Computed values

Si₂H₆* → SiH₃SiH₂* + H* on Mo(110) already carrying 2.7 × 10¹⁴ N(CH₃)₂/cm², slab cell with a surface area of 1.12 nm² | optB88-vdW//rev-vdW-DF2 (remark: the same calculation in rev-vdW-DF2 missed its lab check on clean surfaces' barriers; the layer rearranges into a higher form than its reference, and a lower one may exist; an adsorbate has partly split; an adsorbed state may be short-lived; no saddle was found on the path; a reactant or product has no intact minimum; further bonds break past the saddle) | E_max(proposed path) − E(separately adsorbed products): 3.15 eV
decomposition of AlH(CH₃)₂F* to Al(CH₃)₂F* + H* over aluminum-terminated RuAl(100) with preadsorbed fluorine (13.0 atoms/nm²), slab cell with a surface area of 1.07 nm² | optB88-vdW//rev-vdW-DF2 (remark: the same calculation in rev-vdW-DF2 missed its lab check on clean surfaces' barriers; the layer rearranges into a higher form than its reference, and a lower one may exist; an adsorbed state may be short-lived; the surface itself rearranges; no saddle, and the path may rise further) | E_max(proposed path) − E(separately adsorbed products): 0.14 eV
surface reaction O₂(ad) → 2 O(ad) on Ru(0001) with coadsorbed C₂H₅ (2.9 nm⁻²), slab cell with a surface area of 1.02 nm² | RPBE//rev-vdW-DF2 (remark: the layer rearranges into a higher form than its reference, and a lower one may exist; the search may have missed a lower arrangement of the layer; no saddle, as the path falls straight to the products) | E_max(proposed path) − E(separately adsorbed products): 3.86 eV
reaction NiCl* → Ni* + Cl* on Al/Ni-terminated NiAl(110) precovered with 7.5 AlCl per nm², slab cell with a surface area of 0.94 nm² | r2SCAN+rVV10//rev-vdW-DF2 (remark: the same calculation in rev-vdW-DF2 missed its lab check on clean surfaces' barriers; the layer rearranges into a higher form than its reference, and a lower one may exist; an adsorbed state may be short-lived; the barrier may be far too high, as the top wasn't joined to the reactant; no saddle, as the path falls straight to the products) | E_max(proposed path) − E(separately adsorbed products): 1.51 eV
Ir(111) surface step O₃(a) → O₂(a) + O(a) (1.2 MeCp/nm² preadsorbed), slab cell with a surface area of 1.61 nm² | r2SCAN+rVV10//rev-vdW-DF2 (remark: the same calculation in rev-vdW-DF2 missed its lab check on clean surfaces' barriers; no saddle, as the path falls straight to the products; the top lies below the separated reactants or products) | E_max(proposed path) − E(separately adsorbed products): 2.23 eV | E_max of the proposed path vs. gas-phase reactant: -3.35 eV
bond-breaking step O₃* → O₂* + O* on chlorine-precovered rhodium (111), 4.0 Cl nm⁻², slab cell with a surface area of 1.01 nm² | RPBE//rev-vdW-DF2 (remark: a stray imaginary mode, so a lower structure may lie near; no saddle was found on the path) | E_max(proposed path) − E(separately adsorbed products): 2.27 eV | E_max of the proposed path vs. gas-phase reactant: -1.31 eV
Cl loss from SiH₂Cl₂* to form SiH₂Cl* and Cl* on the Si-terminated (111) facet of C54-type TiSi₂ already bearing 17.6 Ti adatoms per nm², slab cell with a surface area of 1.36 nm² | r2SCAN+rVV10//rev-vdW-DF2 (remark: the same calculation in rev-vdW-DF2 missed its lab check on clean surfaces' barriers; the program warned about an electronic state; an adsorbed state may be short-lived; no saddle, as the path falls straight to the products; a reactant or product has no intact minimum; further bonds break past the saddle) | E_max(proposed path) − E(separately adsorbed products): 4.14 eV